Computed values

cleavage by aqueous HF of the Sn–N bond in a Sn(OH)3-NHSn(OH)3 cluster modeling the oxidized surface of tin nitride, 3 further explicit waters, etchant at 1 mol/L, a path on which the metal first binds the new group by ωB97M-V/SMD//B3LYP-D4 (remark: this method missed its lab check; the metal has fewer neighbors than in many solids, so may react far more easily than its film; the metal may hold too few waters; ωB97M-V's barriers on metals are below measured ones; forms with a further bridge, which can be much lower, were left out) -> gas-phase electronic part of the Gibbs energy barrier at 25 °C 106.1 kJ/mol, continuum solvation part of the Gibbs energy barrier at 25 °C -37.7 kJ/mol, zero-point part of the Gibbs energy barrier at 25 °C -1.3 kJ/mol, thermal enthalpy part of the Gibbs energy barrier at 25 °C -1.7 kJ/mol, entropic (-TΔS) part of the Gibbs energy barrier at 25 °C 3.9 kJ/mol
aluminum nitride (AlN), titanium–sulfur complex (TiAl–SN), charge 0, spin 1, about C3v symmetry, nucleus: N with 4 Al at 1.93 to 1.94 Å and 1 Ti at 2.42 Å, 2.42 Å from the atom with the most spin by PBEsol on HSE06 geometries -> isotropic ¹⁴N hyperfine coupling a -1.09 MHz, axial ¹⁴N hyperfine coupling b (A∥ = a + 2b) -0.37 MHz, quadrupole coupling eQVzz/h of ¹⁴N 0.59 MHz, net spin on the atom (in its Voronoi cell) 0.044 electrons
Mo(110) with no preadsorbed species, band of the symmetric Mo-C stretch of CH bonded to two C and Mo (mixed with the symmetric Mo-C stretch of CH bonded to two C and two Mo; one mode per cell) at the reacting site after the step C5H5* → C5H4* + H* (earlier: Cp is adsorbed alone), 1.1 nm² cell by rev-vdW-DF2 (remark: not checked against measurements; the product may have lower forms) -> infrared intensity (per cell, field normal to the surface) 1.1 km/mol
polar orthorhombic (Pca21) Hf0.5Zr0.5O2 with Ba on 3.12% of the cation sites and compensating vacancies on 1.56% of the O sites, (111) film at -2% biaxial strain, one quasi-random Zr16Hf15BaO63 cell, lowest unconstrained path found for polarization reversal in 32 formula units by r²SCAN+rVV10 (remark: not checked against measurements) -> switching barrier 29.7 meV per formula unit
zinc(II) oxide (ZnO), manganese dopant on a zinc site (MnZn), charge 0, spin 5/2, about C3v symmetry by PBEsol on HSE06 geometries -> net spin on all the Mn atoms 4.45 electrons, net spin on all the O atoms 0.43 electrons, net spin on all the Zn atoms 0.12 electrons
Cl/Al(111) at a coverage of 7.3 atoms/nm², recoil ejection of AlCl2 from the surface, kick along the outward normal to the group AlCl2 as a whole, which has 2 Al-Cl bonds to the surface and whose Al lies 2.07 Å below the highest atom, 0.83 nm² cell at 0 K by PBEsol on r²SCAN geometries (remark: the same calculation in r2SCAN missed its lab check on differences between elements' cohesive energies) -> frozen-atom removal energy (to take neutral AlCl2 far away with every atom frozen) 4.20 eV
α-Al2O3 (R-3c), F on O's site next to a vacancy of O, net spin 0 μB at charge +3 and 1 μB at charge +2, in a metastable form at charge +2 by HISS (remark: the pair isn't bound at some charges; such barriers missed their lab check, and real ones can be far lower) -> Marcus capture barrier (electron capture at charge +3) 1.41 eV, classical capture barrier from the configuration-coordinate curves (hole capture at charge +2) 0.96 eV, Marcus capture barrier (hole capture at charge +2) 0.95 eV
a-InGaZnO (In:Ga:Zn = 1:3:6), Zn atom (bonded to 4 O; 3.30 Å from the defect) at an O vacancy (charge +2; the missing O was bonded to 1 Ga and 3 Zn; nearest metals Zn at 1.7 Å, Ga at 2.3 Å, Ga at 2.6 Å, Zn at 2.8 Å and Zn at 2.8 Å) by LAK on r²SCAN geometries (remark: such values missed their lab check; a learned potential made the glass; includes a lasting rearrangement of the glass) -> quadrupole coupling C_Q of ⁶⁷Zn -20.8 MHz
hafnon (hafnium orthosilicate), vacancy–silicon complex (VO–SiHf), charge -1, spin 1/2, about C1 symmetry, nucleus: Si with 3 O at 1.74 to 1.76 Å, part of the defect and with the most spin by r²SCAN on HSE06 geometries (remark: the isotropic part lacks core polarization) -> isotropic ²⁹Si hyperfine coupling a -2378 MHz, axial ²⁹Si hyperfine coupling b (A∥ = a + 2b) -49.8 MHz
reaction SiHCl3* → SiCl3* + H* on Si-terminated IrSi(011) (axes b < a < c) precovered with 2.5 CH2CHCH2 per nm², 1.57 nm² cell by harmonic transition-state theory on RPBE//rev-vdW-DF2 (remark: the saddle has no imaginary mode on a rigid slab; may be too fast, as any rise to the separated fragments isn't counted; the reactant is unbound in this method, so this means little) -> log10 of the forward rate constant in s⁻¹ (200 °C) -1.8, log10 of the forward rate constant in s⁻¹ (300 °C) 0.7, log10 of the forward rate constant in s⁻¹ (400 °C) 2.4
silicon (Si), lithium–platinum complex (Li_i–Pt_Si), charge -1, spin 1, about Cs symmetry, nucleus: Si with 4 Si at 2.36 Å, 5.96 Å from the atom with the most spin, mean of 4 alike by PBEsol on HSE06 geometries (remark: the ground state is unsure; sensitive to the k-mesh; the isotropic part lacks core polarization) -> isotropic ²⁹Si hyperfine coupling a -22.5 MHz, axial ²⁹Si hyperfine coupling b (A∥ = a + 2b) -1.35 MHz
zinc-blende AlAs (F-43m), Si on Al's site next to Si on Al's site, charge 0, Cs symmetry by PBEsol at r²SCAN's lattice (remark: the defect has a further local mode, which wasn't calculated) -> mean distance from Si to 4 As neighbours (for the defect's Si with the shorter distance to its nearest As, 64-site cell, one k-point) 2.395 Å, mean distance from Si to 3 As neighbours (for the defect's Si with the longer distance to its nearest As, 64-site cell, one k-point) 2.406 Å
bare (110) surface of rutile SnO2, etch step *Sn + *OH + HBr(g) → *Sn-Br + H2O(g) (HBr turning OH into H2O; once the site has reacted with 1 HBr), 1.29 nm² cell by r²SCAN+rVV10 (remark: not checked against measurements; no saddle was found; sensitive to the slab's thickness) -> activation barrier (from the start of the path) 0.00 eV
hydrogen-terminated 4H-SiC(0001) with one Si-H bond per top-layer Si atom, etch step (*C)3Si• + SF4(g) → (*C)3SiF + SF3(g) (the dangling bond taking F from SF4), 0.98 nm² cell by rev-vdW-DF2//r²SCAN+rVV10 (remark: not checked against measurements; on the hexagonally stacked one of this polytype's two terraces) -> adsorption energy before reaction (negative if bound) -0.35 eV, reaction energy (from the separated reactants to the adsorbed products, before desorption) -2.69 eV
alpha-quartz germanium oxide, vacancy–fluorine complex (VGe–FO), charge -3, atom: F with 1 Ge at 1.72 Å, part of the defect by r²SCAN ΔSCF (remark: such values missed their lab check, which had only other elements; an unsure alignment) -> core-level F 1s binding-energy shift (relative to F on O's site at charge +1) -3.93 eV, initial-state part of the F 1s shift (relative to F on O's site at charge +1) -4.25 eV
ZnEt2 adsorbed on bare IrO2(110), coverage 0.83 per nm², intact by r²SCAN+rVV10 (remark: the thin slab distorts; at best metastable, as a reacted form is lower in r2SCAN+rVV10) -> deformation energy of the surface 0.24 eV, deformation energy of the adsorbate 0.58 eV, interaction energy of the deformed adsorbate and surface -3.22 eV, nonlocal dispersion term of the adsorption energy -0.65 eV